- tetragonal CoNiZnSn (P4mm, tetragonal), +2.4% equibiaxial strain in (001), other strain components zero: PBE net magnetization 0.20 Bohr magnetons per atom
- hexagonal CsMnI₃ (P6₃/mmc, hexagonal), under biaxial strain of -3.6% in the (0001) plane: PBE net magnetization 0.00 Bohr magnetons per atom
- hexagonal Be₄TaCr (P6₃/mmc, hexagonal): PBE net magnetization 0.00 Bohr magnetons per atom
- TiVO4 (Pc), +0.5% uniaxial strain along [001]: LDA+U net magnetization 0.17 Bohr magnetons per atom
- MnAgP (P-62m), on the lattice of MnNiP: PBE net magnetization 0.46 Bohr magnetons per atom
- trigonal VTeSe (P3m1, trigonal): PBE+D3(BJ) net magnetization 0.26 Bohr magnetons per atom
- Mn2AsBr (R3m): LDA net magnetization 0.00 Bohr magnetons per atom
- tetragonal CoMnSbO₆ (P4₂nm, tetragonal): r2SCAN net magnetization 0.78 Bohr magnetons per atom
- monoclinic Li₄SbFe₃O₈ (C2/m, monoclinic): PBE+U net magnetization 0.19 Bohr magnetons per atom
- MnTiO3 (R3c), -1.5% biaxial strain in the (0001) plane: r2SCAN net magnetization 0.00 Bohr magnetons per atom
- CoI2 (P-3m1), at 1 GPa: LDA net magnetization 0.32 Bohr magnetons per atom
- cubic Eu₃CoO₄ (Pm3̄m, cubic): PBEsol+U net magnetization 2.83 Bohr magnetons per atom
- hexagonal WVS₄ (P6̄m2, hexagonal), +1.5% [0001]/[112̄0] shear strain: PBEsol net magnetization 0.07 Bohr magnetons per atom
- tetragonal BaIn₂V₄O₁₂ (I4̄, tetragonal): PBE+U net magnetization 0.00 Bohr magnetons per atom
- orthorhombic Na₄BaGdSi₈ (Ima2, orthorhombic): PBE+U net magnetization 0.57 Bohr magnetons per atom
- rhombohedral LaFeO₃ (R3̄c, rhombohedral), pressurized to 12 GPa: PBE net magnetization 0.53 Bohr magnetons per atom; vs expt.: LaFeO3 (orthorhombic perovskite, Pnma) at ambient pressure: saturation moment per atom 0.0088 μB (single crystal, in a saturating field, weak ferromagnetic moment of canted antiferromagnet, bulk)
- BaPbRu2O6 (I-42m): PBE net magnetization 0.38 Bohr magnetons per atom
- MoNiSi (F-43m), on the lattice of TaNiSi: PBE net magnetization 0.55 Bohr magnetons per atom
- tetragonal CaMnO₂ (I4₁/amd, tetragonal): PBE net magnetization 0.00 Bohr magnetons per atom
- Sr2MnCoO6 (P4/mmm), -1.5% biaxial strain in the (110) plane, other dimensions held: PBE net magnetization 0.53 Bohr magnetons per atom
- monoclinic CdCo₃O₄ (Pm, monoclinic): r2SCAN (remark: not the ground state) net magnetization 1.13 Bohr magnetons per atom
- tetragonal Sr₂TiMnO₆ (P4/mmm, tetragonal), pressurized to 4 GPa: PBEsol (remark: not the ground state) net magnetization 0.30 Bohr magnetons per atom
- Sr2Ni3F10 (C2/m): r2SCAN net magnetization 0.00 Bohr magnetons per atom
- hexagonal MoMnZnAl₉ (P6̄m2, hexagonal): PBE net magnetization 0.11 Bohr magnetons per atom
- tetragonal VMn₅Co₄ (P4/mmm, tetragonal): revPBE (remark: doubtful) net magnetization 1.62 Bohr magnetons per atom
- tetragonal Sr₃Co₂O₅Cl₂ (I4/mmm, tetragonal): LDA net magnetization 0.27 Bohr magnetons per atom
- tetragonal Sr₂MnFeO₆ (P4/mmm, tetragonal), under biaxial strain of -0.75% in the (001) plane: PBEsol net magnetization 0.65 Bohr magnetons per atom
- Ir6AgNi (P-6m2): LDA net magnetization 0.14 Bohr magnetons per atom
- tetragonal Fe₃CoPd₃ (I4mm, tetragonal): PBEsol net magnetization 1.56 Bohr magnetons per atom
- tetragonal Rb₃CrBr₆ (I4/mmm, tetragonal), pressurized to 8 GPa: AM05 net magnetization 0.30 Bohr magnetons per atom
- La2Ag2Mn3O10 (I4/mmm): r2SCAN net magnetization 0.53 Bohr magnetons per atom
- Co3ZnN (Pm-3m), spins alternating (111) planes: PBE net magnetization 0.00 Bohr magnetons per atom